We ran transition-state theory on r2SCAN+rVV10 with PBEsol's prefactor on Mo adatom at a close-packed Nb(110) step (remark: this method missed its lab check on barriers; the adatom is metastable, as it's lower once it enters or rearranges the surface; the slab's magnetism may be an artefact) and found that its single-path rate of terrace migration by hopping at 25 °C is 880000 s⁻¹, its single-path rate of terrace migration by hopping at 100 °C is 1.6e+07 s⁻¹, its single-path rate of terrace migration by hopping at 250 °C is 4.4e+08 s⁻¹ and its single-path rate of terrace migration by hopping at 400 °C is 2.8e+09 s⁻¹.
We ran optB88-vdW//rev-vdW-DF2 on the reaction Ru(CH2CHCHCH2)(PhEt)* → Ru(CH2CHCHCH2)* + PhEt* on Ru(10-15) precovered with 11.8 H per nm² (1.69 nm² cell, PhEt: ethylbenzene) (remark: the same calculation in rev-vdW-DF2 missed its lab check on clean surfaces' barriers; the clean surface's value is doubtful) and found that its transition-state energy relative to that on the clean surface, both referenced to the gas phase is 1.67 eV.
When an O vacancy with added 2 H near the interface of SiO2 on relaxed Si0.25Ge0.75(001) (at a depth of 0.0 Å in amorphous SiO2 from interface 1) is calculated with HISS (remark: one site in one model; a metastable level in HSE06; the passivant doesn't stay bonded at the defect; the same calculation in HSE06 missed its lab check), the thermodynamic charge-state transition energy (+2/+1) from the valence band top of Si0.25Ge0.75 is 0.08 eV.
When an O atom (bonded to 2 In and 1 Ga; 2.63 Å from the defect) at an O vacancy with one H 3.4 Å away (charge -1; as H on metal; the missing O was bonded to 2 In, 1 Ga and 1 Zn; the metals nearest to the vacant site are In at 1.5 Å, In at 1.8 Å, In at 2.6 Å, In at 2.8 Å and Ga at 3.4 Å) in amorphous In-Ga-Zn oxide (In:Ga:Zn = 2:3:1) is calculated with HSE06 on r2SCAN geometries (remark: such values missed their lab check; a learned potential made the glass; metals trap two of the electrons, and in HSE06 such forms are almost never as stable as charge +1), the ¹⁷O quadrupole coupling constant (C_Q) is 4.28 MHz.
When a Si atom (in C4H13N2OSi; bonded to O and 2 N, and to O of the surface) of the adsorbed product of the step O-SiH(NMe2)2* + H2O2 → O-Si(NMe2)2(OH)* + H2O (earlier: SiH(NMe2)3 binds at O-H and loses NMe2 as HNMe2) on α-cristobalite SiO2(101) with 4.9 single silanols per nm² (coverage 0.61 per nm²) is calculated with r2SCAN ΔSCF on r2SCAN+rVV10 geometries (remark: its lab check passed, but had no case like this; the product may have lower forms), the EB(Si 2p3/2) (adsorbate-free surface E_vac = 0, calibrated to one experimental line) is 107.78 eV, the Si 2p3/2 binding energy shift relative to the substrate peak is -0.87 eV, the initial-state contribution to the Si 2p3/2 core-level shift relative to the substrate peak is -0.71 eV and the final-state contribution to the Si 2p3/2 core-level shift relative to the substrate peak is -0.16 eV.
When an O atom (bonded to 3 Al at 1.75 to 1.96 Å; 2.3 Å from the defect's centre; 5.4 Å into the amorphous Al2O3 from the other interface) at an O vacancy (charge +2; 5.2 Å into the amorphous Al2O3 from the interface) in a stack of amorphous Al2O3/amorphous InGa3Zn2O8 heterostructure is calculated with PBEsol ΔSCF on HSE06 geometries (remark: atoms' shifts narrowly missed their lab check; one small model of the interface), the O 1s core-level shift with respect to the mean binding energy in the interior of a-Al2O3 without the defect is 0.82 eV, the initial-state part of ΔEB(O 1s) w.r.t. the mean EB of interior sites in amorphous Al2O3 with the defect absent is 0.87 eV and the final-state relaxation component of the oxygen 1s photoemission shift from the average line inside the amorphous Al2O3 before the defect is introduced is -0.05 eV.
When an ordered monolayer of the carboxylic acid C7H6O2 (R-COOH → RCOO* + ½ H2, R = phenyl) on pristine (0001) facet of Re is calculated with r2SCAN+rVV10 on rev-vdW-DF2 geometries (remark: not checked against measurements; a small difference, which magnifies errors; at one density or more, a ring has leant over, and binds through its carbons), the energy change per molecule added on taking the packing density from 3.81 to 4.36 per nm² (negative if energy is released) is -1.0 eV and the energy change per molecule added on taking the packing density from 4.36 to 5.08 per nm² (negative if energy is released) is -1.9 eV.
When a free-standing (001) film of 6 cation layers cut from polar orthorhombic (Pca21) ZrO2 (polar axis c, with 2 H2O taken up on each face and 1 × (H⁺ taken off on the positive face and H⁺ added on the negative face) per 27 Å² cell) is calculated with LDA on r2SCAN+rVV10 geometries (remark: not checked against measurements; rough, as the bare film leaves this phase), the energy change per cell on H2O uptake, relative to the bare film (negative if favourable) is -7.679 eV.
We ran HISS on chlorine incorporated on the arsenic sublattice (ClAs) in zinc blende GaAs (F-43m) (μ_tot(q = +2) = 0 μB, μ_tot(q = +1) = 1 μB) (remark: one charge is never the lowest (negative U); such barriers missed their lab check, and real ones can be far lower) and found that its Eb,n (classical, CC diagram, q = +2 before capture) is 0.05 eV and its height of the crossing point above the initial-state minimum in the configuration coordinate diagram, hole capture at q = +1 is 0.40 eV.
We ran r2SCAN on r2SCAN+rVV10 geometries on 2H-MoTe2 (P63/mmc) substitutionally doped with arsenic to 2.6×10²⁰ cm⁻³ (1% of the tellurium sites) (layered bulk, periodic dopants (q = 0), undoped r2SCAN+rVV10 cell, w/o SOC) (remark: the same calculation in HSE06 missed its lab check) and found that its hole optical effective mass along c from the rigid bands of the pristine host at equal carrier density is 1.85 m₀ and its m*_opt ⊥ c (rigid-band model of the undoped host at the same hole density) is 1.14 m₀.
When polar orthorhombic (Pca21) Hf0.25Zr0.75O2 with Ti on 3.12% of the cation sites (stress-free, one quasi-random Zr24Hf7TiO64 cell) is calculated with r2SCAN+rVV10, the average effective coordination number of O is 3.4 and the mean bond distance of O to its bonded neighbours is 2.135 angstrom.
When the second intermediate in the aqueous cleavage of the Al-N bond of Al(OH)2(H2O)-NHAl(OH)2(H2O) (a cluster model of AlN) by oxalic acid (3 further explicit waters, etchant at 1 mol/L, a path on which the metal first binds the new group; at this point: with the bond whole and a new group other than water on the metal) is calculated with B3LYP-D4/C-PCM, the Al(central)–N(leaving) bond length is 1.973 angstrom.
When lanthanum incorporated on the indium sublattice (LaIn) in Ga1 In1 O4 Zn1 (R3m) (RTA, T = 300 K, defect concentration 1×10²⁰ cm⁻³, charge state 0, ordered model) is calculated with PBEsol (partly with r2SCAN force constants) + T-matrix and Boltzmann transport (remark: the same calculation in r2SCAN missed its lab check; the real, disordered material conducts heat much less well), the phonon MFP at 50% thermal conductivity accumulation is 190 nm.
When the elementary step N(CH3)2* → CH3NCH2* + H* on the Si-terminated (10-12) surface of NbSi2 at a preadsorbed Si coverage of 13.7 nm⁻² (1.53 nm² surface supercell) is calculated with harmonic transition-state theory on optB88-vdW//rev-vdW-DF2 (remark: the same calculation in rev-vdW-DF2 missed its lab check on clean surfaces' barriers; the surface itself rearranges; the layer rearranges into a lower form than its reference; the layer has a lower arrangement that the search missed), the log₁₀(k_−1/s⁻¹), reverse step, per site with θ = 1 for each reacting adsorbate, T = 300 °C is 3.6.
When the ligand substitution [Bi(C2H3O2)(H2O)6]²⁺ + C2H3O2⁻ ⇄ [Bi(C2H3O2)2(H2O)5]⁺ + H2O in aqueous medium (ligand, in any protonation state: acetate) is calculated with ωB97M-V/SMD//B3LYP-D4 with 12 explicit outer waters (remark: this method missed its lab check; the method's mean absolute error on like measurements is 2.5 log units; a structure keeps a stray imaginary mode), the log K for binding at 25 °C is 5.1 and the ΔG° of reaction at 25 °C is -28.9 kJ/mol.
When intact adsorbed TiBr4 on bare α-Al2O3(0001) (coverage 0.73 per nm²) is calculated with r2SCAN on r2SCAN+rVV10 geometries (remark: partly dissociated, with a bond stretched by over 18%), the vacuum-level shift upon adsorption (vs. the adsorbate-free surface) is 0.52 eV.